DFT results

## As2Te2S in R-3m
diffusion Monte Carlo on cohesion (with LDA's fixed nodes) results
cohesive energy by diffusion Monte Carlo: 2.662 eV per atom

## MgAl2SiN4 in Pmn21
diffusion Monte Carlo on cohesion (with LDA's fixed nodes) results
cohesive energy by diffusion Monte Carlo: 5.60 eV per atom

## Li2CaSiSe4 in I-42m
diffusion Monte Carlo on cohesion (with LDA's fixed nodes) results
cohesive energy by diffusion Monte Carlo: 3.88 eV per atom

## Cs2B12H12 in Fm-3
diffusion Monte Carlo on cohesion (with LDA's fixed nodes) results
cohesive energy by diffusion Monte Carlo: 4.36 eV per atom

## BaB2S4 in Cc
diffusion Monte Carlo on cohesion (with LDA's fixed nodes) results
cohesive energy by diffusion Monte Carlo: 4.81 eV per atom

## YAlTe3 in Ama2
diffusion Monte Carlo on cohesion (with LDA's fixed nodes) results
cohesive energy by diffusion Monte Carlo: 4.24 eV per atom

## MgO
diffusion Monte Carlo on cohesion (with LDA's fixed nodes) results
cohesive energy by diffusion Monte Carlo: 5.14 eV per atom
expt.: cohesive energy = 1000 kJ/mol (enthalpy of atomization)

## Cs3HSe2O8 phase III
diffusion Monte Carlo on cohesion (with LDA's fixed nodes) results
cohesive energy by diffusion Monte Carlo: 3.66 eV per atom

## α-Ga2O3 in R-3c
diffusion Monte Carlo on cohesion (with LDA's fixed nodes) results
cohesive energy by diffusion Monte Carlo: 5.21 eV per atom
expt.: Ga2O3 (C2/m): cohesive energy = 4.94 eV per atom (heats of formation)

## PN2H in P212121
diffusion Monte Carlo on cohesion (with LDA's fixed nodes) results
cohesive energy by diffusion Monte Carlo: 4.32 eV per atom

## CaAl2Sb2O7 in R32
diffusion Monte Carlo on cohesion (with LDA's fixed nodes) results
cohesive energy by diffusion Monte Carlo: 5.36 eV per atom

## MgO2 in Pa-3
diffusion Monte Carlo on cohesion (with LDA's fixed nodes) results
cohesive energy by diffusion Monte Carlo: 4.21 eV per atom
expt.: cohesive energy = 303.6 kcal/mol (single crystal, atomization enthalpy at 298.15 K)

## monazite-type CaSeO4
diffusion Monte Carlo on cohesion (with LDA's fixed nodes) results
cohesive energy by diffusion Monte Carlo: 4.36 eV per atom

## Rb2S in Pnma
diffusion Monte Carlo on cohesion (with LDA's fixed nodes) results
cohesive energy by diffusion Monte Carlo: 2.77 eV per atom
expt.: Rb2S (Fm-3m): cohesive energy = 192 kcal/mol, or 2.78 eV per atom (298 K)

## Ca2SCl2 in P-3m1
diffusion Monte Carlo on cohesion (with LDA's fixed nodes) results
cohesive energy by diffusion Monte Carlo: 4.49 eV per atom

## Sr2OTe in P4/nmm
diffusion Monte Carlo on cohesion (with LDA's fixed nodes) results
cohesive energy by diffusion Monte Carlo: 4.64 eV per atom

## KCa(CO3)F in P-6m2
diffusion Monte Carlo on cohesion (with LDA's fixed nodes) results
cohesive energy by diffusion Monte Carlo: 5.39 eV per atom

## Ca3Al3N5 in P-1
diffusion Monte Carlo on cohesion (with LDA's fixed nodes) results
cohesive energy by diffusion Monte Carlo: 5.06 eV per atom

## LiBaP in P63/mmc
diffusion Monte Carlo on cohesion (with LDA's fixed nodes) results
cohesive energy by diffusion Monte Carlo: 3.42 eV per atom

## Ba4P2O in I4/mmm
diffusion Monte Carlo on cohesion (with LDA's fixed nodes) results
cohesive energy by diffusion Monte Carlo: 4.07 eV per atom

## Rb2LiSbCl6 in Fm-3m
diffusion Monte Carlo on cohesion (with LDA's fixed nodes) results
cohesive energy by diffusion Monte Carlo: 3.09 eV per atom

## K3B6O10Br in R3m
diffusion Monte Carlo on cohesion (with LDA's fixed nodes) results
cohesive energy by diffusion Monte Carlo: 5.98 eV per atom

## Ba3Br4Cl2 in P1
diffusion Monte Carlo on cohesion (with LDA's fixed nodes) results
cohesive energy by diffusion Monte Carlo: 4.30 eV per atom

## thortveitite (Sc2Si2O7)
diffusion Monte Carlo on cohesion (with LDA's fixed nodes) results
cohesive energy by diffusion Monte Carlo: 6.86 eV per atom

## BaCa2P2 in P-3m1
diffusion Monte Carlo on cohesion (with LDA's fixed nodes) results
cohesive energy by diffusion Monte Carlo: 3.81 eV per atom

## CaBeAsF in P4/nmm
diffusion Monte Carlo on cohesion (with LDA's fixed nodes) results
cohesive energy by diffusion Monte Carlo: 4.29 eV per atom

## orthorhombic SiP
diffusion Monte Carlo on cohesion (with LDA's fixed nodes) results
cohesive energy by diffusion Monte Carlo: 4.17 eV per atom

## SrMg2Sb2 in P-3m1
diffusion Monte Carlo on cohesion (with LDA's fixed nodes) results
cohesive energy by diffusion Monte Carlo: 2.92 eV per atom

## BaMg2P2 in P-3m1
diffusion Monte Carlo on cohesion (with LDA's fixed nodes) results
cohesive energy by diffusion Monte Carlo: 3.47 eV per atom

## SrAlSiH in P3m1
diffusion Monte Carlo on cohesion (with LDA's fixed nodes) results
cohesive energy by diffusion Monte Carlo: 3.49 eV per atom

## (HPOI3)(AsF6) in Pnma
diffusion Monte Carlo on cohesion (with LDA's fixed nodes) results
cohesive energy by diffusion Monte Carlo: 3.12 eV per atom

## AlSiCN in P3m1
diffusion Monte Carlo on cohesion (with LDA's fixed nodes) results
cohesive energy by diffusion Monte Carlo: 6.12 eV per atom